According to PET-OMat-S (machine-learned potential), Hf2CoSi2 (C2/m) has a shear modulus (Hill average) of 98.56 GPa, a Young's modulus (Hill average) of 247.0 GPa, a Poisson's ratio (Hill average) of 0.253, a longitudinal speed of sound in a polycrystal of 5.442 km/s, a transverse speed of sound in a polycrystal of 3.128 km/s and an elastic Debye temperature of 414.3 K.